Calculated properties

GGA-PBEsol run on La6BiSe5 (space group #12) finished: bulk modulus = 72 GPa
PET-OMat-S (machine-learned potential) run on Fe4Pt4Ni5 (space group #87) finished: bulk modulus = 191 GPa
GGA-PBEsol run on Ca4Pd2Au (space group #166) finished: bulk modulus = 47 GPa
GGA-PBEsol run on Nb2Ti3C5 (space group #12) finished: bulk modulus = 289 GPa
PET-OMAD-S (machine-learned potential) run on Ba6Au2Al (space group #69) finished: bulk modulus = 17 GPa
PET-OMAD-S+D3(BJ) (machine-learned potential) run on Al2GaS3 (space group #12) finished: bulk modulus = 34 GPa
PET-OMat-S (machine-learned potential) run on Hf3Zn2In (space group #123) finished: bulk modulus = 102 GPa
PET-OMat-S (machine-learned potential) run on Mo6MnFeAl4C4 (space group #8) finished: bulk modulus = 177 GPa